Calculated properties

the reaction Ru(CH2CHCH2)2(cod)(g) + 14 NH3(g) → Ru(s) + 14 HCN(g) + 25 H2(g), cod: 1,5-cyclooctadiene | CCSD(T) with measured sublimation enthalpies | ΔHr at 298 K 23.62 eV
reaction Cu(P(CH3)3)(acac)(g) + 34 Al(CH3)2Cl(g) → CuAl2(s) + 15 AlH(CH3)2(g) + 17 Al(CH3)Cl2(g) + P(CH3)3(g) + CH2CCHCCH(g) + 3/2 C2H2(g) + 2 CO(g) + 16 CH3(g), acac: acetylacetonate | ωB97M(2) with measured sublimation enthalpies and rev-vdW-DF2's formation energy of the solid (remark: the same calculation in ωB97M-V missed its lab check) | ΔHr at 298 K 48.34 eV
reaction 3 Ir(CH2CHCH2)(CO)3(g) + 10 SiH3Cl(g) → Ir3Si5(s) + 3 CH3CHCH2(g) + 5 SiCl2(g) + 9 CO(g) + 27/2 H2(g) | ωB97M-V with measured sublimation enthalpies and rev-vdW-DF2's formation energy of the solid (remark: this method missed its lab check) | ΔHr at 298 K 2.85 eV
reaction MoH2(EtCp)2(g) + 4 H2(g) → Mo(s) + 7 C2H4(g) | ωB97M(2) with measured sublimation enthalpies (remark: the same calculation in ωB97M-V missed its lab check) | ΔHr at 298 K 2.65 eV
reaction 2 NiCp2(g) + 2 SiHCl3(g) + 2 H2(g) → Ni2Si(s) + SiCl4(g) + 4 CpH(g) + 2 HCl(g) | ωB97M(2) with measured sublimation enthalpies and rev-vdW-DF2's formation energy of the solid (remark: the same calculation in ωB97M-V missed its lab check) | ΔHr at 298 K 0.18 eV
the reaction Ti(N(CH3)2)4(g) + 7/2 [AlH(CH3)2]2(g) → TiAl2(s) + 4 Al(N(CH3)2)(CH3)2(g) + AlH2(CH3)(g) + 5 CH4(g) | ωB97M-V with measured sublimation enthalpies and rev-vdW-DF2's formation energy of the solid (remark: this method missed its lab check) | ΔHr at 298 K -1.88 eV
reaction IrCp(CO)2(g) + AlI3(g) + 1/2 H2(g) → IrAl(s) + CpH(g) + 2 CO(g) + 3/2 I2(g) | ωB97M(2) with measured sublimation enthalpies and rev-vdW-DF2's formation energy of the solid (remark: the same calculation in ωB97M-V missed its lab check) | ΔHr at 298 K 2.89 eV
the reaction RhCp(CO)2(g) + 5/4 O2(g) → Rh(s) + 3/4 CpH(g) + CO2(g) + 9/4 CO(g) + 1/4 H2O(g) | CCSD(T) with measured sublimation enthalpies | ΔHr at 298 K -4.65 eV